Computed values

Task: estimate the PBEsol on HSE06 geometries result for a Be–C defect pair (Be(C)–C(i)) in cubic diamond (carbon) (charge -1, spin 1/2, about C1 symmetry, nucleus: C with 3 C at 1.25 to 1.45 Å and 1 Be at 1.82 Å, part of the defect, 1.25 Å from the atom with the most spin) (remark: this charge is never the stable one).
Answer: isotropic ¹³C hyperfine coupling constant -14.8 MHz, dipolar ¹³C hyperfine coupling constant T (A∥ = a_iso + 2T) -4.87 MHz and spin-up minus spin-down electron count in the atom's Voronoi cell -0.008 electrons

Q: What does PBEsol on HSE06 geometries give for Sc on Si's site next to interstitial C in 4H-SiC in P63mc (4H polytype, charge -2, spin 1/2, on the quasi-cubic site of Si, about Cs symmetry, nucleus: C with 4 Si at 1.87 to 1.90 Å, 3.04 Å from the atom with the most spin, mean of 2 alike)?
A: The isotropic ¹³C hyperfine coupling constant is 23.3 MHz, the dipolar ¹³C hyperfine coupling constant T (A∥ = a_iso + 2T) is 1.13 MHz and the spin-up minus spin-down electron count in the atom's Voronoi cell is 0.014 electrons.